| compound | space group | system | experiment | functional | result |
|---|---|---|---|---|---|
| KNa2AgO2 | I4mm | - | - | PBEsol | lowest zone-center optical phonon frequency (negative if imaginary) 83.96 cm^-1; ε_∞ (isotropic average) 3.481; zero-frequency electronic refractive index (directional average) 1.866; double refraction (n_e − n_o) 0.104 |
| zinc-blende AlAs | #216 | - | bulk modulus = 77 GPa (zincblende) | PBEsol | bulk modulus B 72 GPa |
| Ba2PTaO6 | #123 | - | - | PBEsol | N(E) within ~0.2 eV of E_F 0.055 states/eV per atom |
| Co2PdPtCu4 | #99 | under an applied pressure of 10 GPa | - | PBEsol | N(E) within ~0.2 eV of E_F 0.714 states/eV per atom; spin polarization around the Fermi energy -48.18 %; largest on-site spin moment 1.747 μB |
| Sc2InAl2N5 | #71 | under an applied pressure of 3 GPa | - | PBEsol | unit-cell edge length a 3.076 Å; lattice parameter b 4.400 Å; unit cell dimension c 15.28 Å; crystallographic density D_x 5.282 g/cc; average nearest-neighbor distance 2.110 Å; min. N–1NN distance 2.066 Å |
| Y2GeSiO7 | #8 | - | - | PBEsol | reciprocal of the direction-averaged inverse hole effective mass 3.056 m_0 |
| ZrSnS4 | - | 2D sheet, in-plane uniaxial ε = +2%, ⊥ shortest lattice translation | - | PBE | computed direct gap E_g,dir 0.813 eV |
| HfSn3O8 | Pmmm | +2.25% shear strain between [100] and [001] | - | LDA | computed direct gap E_g,dir 1.220 eV |